PBE predicts that AlFeCo2 in P4/mmm has a lattice parameter a of 2.862 Å and a lattice constant c of 5.680 Å.

PET-OMat-S (machine-learned potential) predicts that Cl_Se (next to 3 Mo) in MoTaSe4 in P-6m2 (1/16 substitution) (remark: doubtful: it includes the strain energy of another functional's geometry) has a substitution energy E_sub of 0.33 eV.

revPBE predicts that ordered Sc0.5Al0.5N(11-20) in P3m1 (8.3-Å-thick slab) has an ionisation energy of 4.14 eV.

PBE gives NiPdGe(001) in P4/nmm (6.2-Å-thick slab) (remark: doubtful) a density of states within about 0.2 eV of the Fermi energy of 0.135 states/eV per atom.

PBE gives Nb3Hf2(010) in Fmmm (7.4-Å-thick slab) a density of states within about 0.2 eV of the Fermi energy of 1.537 states/eV per atom.

RPBE predicts that the (11-20) surface of Mg2HgZn2Te5 in R3m (6.8 Å film) (remark: doubtful: it includes the strain energy of another functional's geometry) has an E_surf of 0.21 J m-2.

LDA (VWN) predicts that a nanosheet of CdCl2-type CoCl2 in R-3m (number of layers: 1) has a total magnetic moment per atom of 1.00 μ_B/atom.

PBE gives neutral Ge_Te in α-GeTe in R3m (supercell size: 32 atoms, chemical potential limit: Te-rich) an E_form of 1.82 eV.